DFT results

DFT (r2SCAN) gives Ca₄Al₂Si₂O₁₁ (space group C2, monoclinic) a one-dimensional r.m.s. amplitude of vibration of calcium atoms at 298 K of 0.083 Å, a one-dimensional r.m.s. amplitude of vibration of aluminum atoms at 298 K of 0.061 Å, a one-dimensional r.m.s. amplitude of vibration of silicon atoms at 298 K of 0.059 Å and a one-dimensional r.m.s. amplitude of vibration of oxygen atoms at 298 K of 0.085 Å.